Simulation summary

Q: What does r2SCAN (on a learned potential's structures, which DFT didn't relax again where its forces were small, with any size correction from that potential's own relaxations) give for Cd2PCl2 in P21/c?
A: The chlorine vacancy migration energy for three-dimensional diffusion is 0.33 eV.

Task: estimate the r2SCAN+rVV10 (on a learned potential's structures, which DFT didn't relax again where its forces were small, with any size correction from that potential's own relaxations) result for Cl5CsTl4 in P4/m (ion: Cl, by: vacancy, directions: 3).
Answer: chlorine vacancy migration energy for three-dimensional diffusion 0.27 eV